Simulation summary

[r2SCAN] the Σ77 (645)[11-2] symmetric tilt grain boundary in fcc Rh (remark: not checked against measurements): work of separation = 3.67 J/m²
[PBEsol] W/W via interface, bcc (110) on both sides, with 3.5 F atoms/nm² at the interface, listed from the bottom up, close-packed rows parallel (remark: the same calculation in r2SCAN missed its lab check; an idealized interface; the parted faces rebuild): work of separation (at the weakest cut) = 4.80 J/m²
[PBEsol] Σ55 (756)[11-2] symmetric tilt grain boundary in fcc Cu (remark: not checked against measurements): work of separation = 2.82 J/m²
[RPBE] the Σ83 (992)[1-10] symmetric tilt grain boundary in bcc Mo (remark: not checked against measurements): work of separation = 3.89 J/m²